Computed values

Formula & Symmetry & Functional & Theoretical lowest direct bandgap [eV] \\
\hline
C$_{8}$H$_{4}$N$_{2}$O$_{2}$ & #14 & GW (G0W0@r2SCAN) & 5.728 \\